Simulation summary

decomposition of surface-bound CCCHCHO to surface-bound CHCHCC and oxygen adatom on Cu(111)
functional: rev-vdW-DF2
C-O distance in the transition state (breaking bond): 1.98 Å
magnitude of the transition state's imaginary frequency (rigid slab): 341 cm-1
net Bader charge on the adsorbate in the transition state: -1.43 e
zero-point correction to the forward barrier: -0.07 eV

decomposition of surface-bound CHCO to surface-bound CHC and oxygen adatom on Rh(211)
functional: rev-vdW-DF2
C-O distance in the transition state (breaking bond): 1.99 Å
magnitude of the transition state's imaginary frequency (rigid slab): 395 cm-1
net Bader charge on the adsorbate in the transition state: -1.03 e
zero-point correction to the forward barrier: -0.06 eV

HCOOH* dissociation into HCO* and OH* on Mo(110)
functional: rev-vdW-DF2
C-O distance in the transition state (breaking bond): 1.89 Å
magnitude of the transition state's imaginary frequency (rigid slab): 392 cm-1
net Bader charge on the adsorbate in the transition state: -1.13 e
zero-point correction to the forward barrier: -0.07 eV

decomposition of surface-bound CH3O to surface-bound CH3 and oxygen adatom on Ir(111)
functional: rev-vdW-DF2
C-O distance in the transition state (breaking bond): 1.88 Å
magnitude of the transition state's imaginary frequency (rigid slab): 588 cm-1
net Bader charge on the adsorbate in the transition state: -0.47 e
zero-point correction to the forward barrier: -0.10 eV

the reaction COH* → OH* + C* on Ru(0001)
functional: rev-vdW-DF2
C-O distance in the transition state (breaking bond): 2.02 Å
magnitude of the transition state's imaginary frequency (rigid slab): 260 cm-1
net Bader charge on the adsorbate in the transition state: -0.83 e
zero-point correction to the forward barrier: -0.04 eV